Simulation summary

At the r2SCAN level, Te at a substitutional site complexed with the H interstitial in diamond cubic silicon (space group Fd-3m) (charge +1, C3v symmetry, local vibrational mode: the highest of 2, mainly a stretch of Si-H) shows a harmonic vibrational frequency of 1946 cm^-1, a vibrational wavenumber in the harmonic approximation using a cell with 64 sites and a single k point of 1915 cm^-1, a harmonic frequency with the defect's H replaced by D of 1395 cm^-1 and a harmonic wavenumber for ²⁸Si → ³⁰Si substitution at a site 1.52 Å from the H atom of the defect of 1944 cm^-1. According to r2SCAN, a C-for-Si substitution complexed with a C-for-Si substitution in β-silicon nitride (charge -4, C1 but nearly Cs symmetry, local vibrational mode: the 2nd highest of 5 found about its light atoms) (remark: the structure may be metastable in r2SCAN; further local modes may be missing) has a harmonic vibrational frequency of 1453 cm^-1, a wavenumber ν̃ in the harmonic approximation with both defect C atoms labelled with C-13 instead of C-12 of 1416 cm^-1 and a mode wavenumber in the harmonic approximation (one N 1.19 Å from the defect's C labelled as ¹⁵N rather than ¹⁴N) of 1439 cm^-1. According to r2SCAN+rVV10, the band of the antisymmetric Si-Cl stretch of Cl bonded to Si (mixed with the motion of the slab's own bonds; the higher in wavenumber of 2 such; one mode per cell) at the reacting site after the step O-H* + SiCl4 → O-SiCl3* + HCl on amorphous SiO2 with a surface OH density of 4.1 nm⁻² (1.5 nm² cell) (remark: such values missed their lab check in r2SCAN+rVV10; one small patch, and a learned potential made the glass; the product may have lower forms; less sure, as it couples to atoms that were held) has a harmonic frequency of 632 cm^-1 and a harmonic frequency ω of the deuterated analog (D for H) of 632 cm^-1. According to PBEsol at r2SCAN's lattice, a Ti-for-Hf substitution complexed with the H interstitial in monoclinic hafnia (charge +1, C1 symmetry, local vibrational mode: the highest of 2, mainly a stretch of O-H) has a harmonic vibrational frequency of 3399 cm^-1.